Calculated properties

CH3CH2CHC(ads) → CH3CHCHC(ads) + H(ads) on CoSi(100) with mixed Co/Si termination was studied in harmonic transition-state theory on rev-vdW-DF2 (remark: this method missed its lab check on barriers), where its log10 of the forward rate constant in s⁻¹ (200 °C) equals 8.1, its log10 of the forward rate constant in s⁻¹ (300 °C) equals 8.9, its log10 of the forward rate constant in s⁻¹ (400 °C) equals 9.4 and its log10 of the backward rate constant in s⁻¹ (300 °C, per site at unit coverages) equals 9.2.
the reaction CHCHC* + O* → CCHC* + OH* on Rh(211) was studied in harmonic transition-state theory on RPBE//rev-vdW-DF2 (remark: a much lower path may exist), where its log10 of the forward rate constant in s⁻¹ (200 °C, per site at unit coverages) equals -4.8, its log10 of the forward rate constant in s⁻¹ (300 °C, per site at unit coverages) equals -1.6, its log10 of the forward rate constant in s⁻¹ (400 °C, per site at unit coverages) equals 0.6 and its log10 of the backward rate constant in s⁻¹ (300 °C, per site at unit coverages) equals 0.9.
Within harmonic transition-state theory on optB88-vdW//rev-vdW-DF2, the reaction COH* → OH* + C* on Ni/Si-terminated NiSi(010) (axes b < a < c) (remark: the same calculation in rev-vdW-DF2 missed its lab check on barriers) is found to have a log10 of the forward rate constant in s⁻¹ (200 °C) of 7.8, a log10 of the forward rate constant in s⁻¹ (300 °C) of 8.6, a log10 of the forward rate constant in s⁻¹ (400 °C) of 9.2 and a log10 of the backward rate constant in s⁻¹ (300 °C, per site at unit coverages) of -2.6.
the reaction CH2CCC* → CH2C* + C2* on Ru(10-15) was studied in harmonic transition-state theory on RPBE//rev-vdW-DF2, where its log10 of the forward rate constant in s⁻¹ (200 °C) equals 1.3, its log10 of the forward rate constant in s⁻¹ (300 °C) equals 3.3, its log10 of the forward rate constant in s⁻¹ (400 °C) equals 4.8 and its log10 of the backward rate constant in s⁻¹ (300 °C, per site at unit coverages) equals -2.8.
MoH2* → MoH* + H* on the Si-terminated tetragonal MoSi2(112) surface was studied in harmonic transition-state theory on rev-vdW-DF2 (remark: this method missed its lab check on barriers; the barrier may be too low, as DFT didn't follow the whole path), where its log10 of the forward rate constant in s⁻¹ (200 °C) equals 6.7, its log10 of the forward rate constant in s⁻¹ (300 °C) equals 7.8, its log10 of the forward rate constant in s⁻¹ (400 °C) equals 8.6 and its log10 of the backward rate constant in s⁻¹ (300 °C, per site at unit coverages) equals 7.3.
the ligand detachment step Al(N(CH3)2)(a) → Al(a) + N(CH3)2(a) on the W(110) slab was studied in harmonic transition-state theory on rev-vdW-DF2 (remark: this method missed its lab check on barriers), where its log10 of the forward rate constant in s⁻¹ (200 °C) equals 7.5, its log10 of the forward rate constant in s⁻¹ (300 °C) equals 8.4, its log10 of the forward rate constant in s⁻¹ (400 °C) equals 9.1 and its log10 of the backward rate constant in s⁻¹ (300 °C, per site at unit coverages) equals 7.2.
Within harmonic transition-state theory on rev-vdW-DF2, the reaction Si2H6* → SiH3SiH2* + H* on Mo(110) precovered with 8.9 Cl per nm² (1.12 nm² cell) (remark: this method missed its lab check on clean surfaces' barriers; an adsorbed state may be short-lived; the layer rearranges into a higher form than its reference, and a lower one may exist; the barrier may be far too high, as the top wasn't joined to the reactant; getting through the layer probably has a higher barrier; no saddle, as the path falls straight to the products) is found to have a log10 of the forward rate constant in s⁻¹ (200 °C) of 4.4, a log10 of the forward rate constant in s⁻¹ (300 °C) of 5.4 and a log10 of the forward rate constant in s⁻¹ (400 °C) of 6.1.
the reaction CH3CH2CH2* → CH3CH2CH* + H* on Ru/Si-terminated CsCl-type RuSi(110) was studied in harmonic transition-state theory on RPBE//rev-vdW-DF2, where its log10 of the forward rate constant in s⁻¹ (200 °C) equals 4.9, its log10 of the forward rate constant in s⁻¹ (300 °C) equals 6.3, its log10 of the forward rate constant in s⁻¹ (400 °C) equals 7.2 and its log10 of the backward rate constant in s⁻¹ (300 °C, per site at unit coverages) equals 9.6.
the reaction Al(Cp)* → Al* + (Cp)* on Al/Co-terminated CoAl(110) was studied in harmonic transition-state theory on rev-vdW-DF2 (remark: this method missed its lab check on barriers), where its log10 of the forward rate constant in s⁻¹ (200 °C) equals 2.4, its log10 of the forward rate constant in s⁻¹ (300 °C) equals 4.1, its log10 of the forward rate constant in s⁻¹ (400 °C) equals 5.3, its log10 of the backward rate constant in s⁻¹ (300 °C, per site at unit coverages) equals 8.1 and its log10 of the reaction probability per collision from the gas (300 °C) equals 0.0.
the reaction Cu(acac)* → Cu* + acac* on Cu(111) (acac: acetylacetonate) was studied in harmonic transition-state theory on rev-vdW-DF2 (remark: this method missed its lab check on barriers), where its log10 of the forward rate constant in s⁻¹ (200 °C) equals 5.7, its log10 of the forward rate constant in s⁻¹ (300 °C) equals 6.9, its log10 of the forward rate constant in s⁻¹ (400 °C) equals 7.8 and its log10 of the backward rate constant in s⁻¹ (300 °C, per site at unit coverages) equals 11.5.
the reaction Al(CH3)F* → Al(CH3)* + F* on Al-terminated Al3Ti(110) was studied in harmonic transition-state theory on r2SCAN+rVV10//rev-vdW-DF2 (remark: the same calculation in rev-vdW-DF2 missed its lab check on barriers), where its log10 of the forward rate constant in s⁻¹ (200 °C) equals 6.9, its log10 of the forward rate constant in s⁻¹ (300 °C) equals 8.0, its log10 of the forward rate constant in s⁻¹ (400 °C) equals 8.7 and its log10 of the backward rate constant in s⁻¹ (300 °C, per site at unit coverages) equals 11.5.
the reaction Ni(CH2CHCH2)(Cp)* → Ni(Cp)* + CH2CHCH2* on Al/Ni-terminated NiAl(110) was studied in harmonic transition-state theory on RPBE//rev-vdW-DF2 (remark: DFT didn't follow the whole path; the reactant is unbound in this method, so this means little), where its log10 of the forward rate constant in s⁻¹ (200 °C) equals -6.7, its log10 of the forward rate constant in s⁻¹ (300 °C) equals -3.5 and its log10 of the forward rate constant in s⁻¹ (400 °C) equals -1.3.
Within harmonic transition-state theory on RPBE//rev-vdW-DF2, the reaction SiCl2(CH3)2* → SiCl(CH3)2* + Cl* on Ir(111) (remark: the reactant is unbound in this method, so this means little) is found to have a log10 of the forward rate constant in s⁻¹ (200 °C) of 2.2, a log10 of the forward rate constant in s⁻¹ (300 °C) of 3.9 and a log10 of the forward rate constant in s⁻¹ (400 °C) of 5.1.
the reaction CH3NCH2* → CH3NCH* + H* on N-terminated ε-TaN(10-11) was studied in harmonic transition-state theory on rev-vdW-DF2 (remark: this method missed its lab check on barriers), where its log10 of the forward rate constant in s⁻¹ (200 °C) equals 8.9, its log10 of the forward rate constant in s⁻¹ (300 °C) equals 9.6, its log10 of the forward rate constant in s⁻¹ (400 °C) equals 10.1, its log10 of the backward rate constant in s⁻¹ (300 °C, per site at unit coverages) equals 2.6 and its log10 of the reaction probability per collision from the gas (300 °C) equals 0.0.
the reaction Ti(N(CH3)2)3(Cp)* → Ti(N(CH3)2)3* + (Cp)* on Si-terminated C54-TiSi2(111) was studied in harmonic transition-state theory on RPBE//rev-vdW-DF2 (remark: a much lower path may exist; DFT didn't follow the whole path; the reactant is unbound in this method, so this means little), where its log10 of the forward rate constant in s⁻¹ (200 °C) equals 0.4, its log10 of the forward rate constant in s⁻¹ (300 °C) equals 2.7 and its log10 of the forward rate constant in s⁻¹ (400 °C) equals 4.4.
SiI3CH2CHCH2* -> SiI2CH2CHCH2* + I* on PtSi(011) with Si termination, in the b < a < c setting was studied in harmonic transition-state theory on RPBE//rev-vdW-DF2 (remark: the barrier may be too low, as DFT didn't follow the whole path), where its log10 of the forward rate constant in s⁻¹ (200 °C) equals 8.1, its log10 of the forward rate constant in s⁻¹ (300 °C) equals 8.9, its log10 of the forward rate constant in s⁻¹ (400 °C) equals 9.5, its log10 of the backward rate constant in s⁻¹ (300 °C, per site at unit coverages) equals -2.0 and its log10 of the reaction probability per collision from the gas (300 °C) equals -6.8.
Within harmonic transition-state theory on optB88-vdW//rev-vdW-DF2, the reaction Al(CH3CH(CH2)CH3)2(Cp)* → Al(CH3CH(CH2)CH3)(Cp)* + CH3CH(CH2)CH3* on Al-terminated θ-CuAl2(001) (remark: the same calculation in rev-vdW-DF2 missed its lab check on barriers) is found to have a log10 of the forward rate constant in s⁻¹ (200 °C) of 9.6, a log10 of the forward rate constant in s⁻¹ (300 °C) of 10.3, a log10 of the forward rate constant in s⁻¹ (400 °C) of 10.7 and a log10 of the reaction probability per collision from the gas (300 °C) of 0.0.